Compound; Space group; Method; ΔHf [eV atom⁻¹]
Sn₄S₃Se; P4/mmm, #123; DFT (PBEsol); -0.4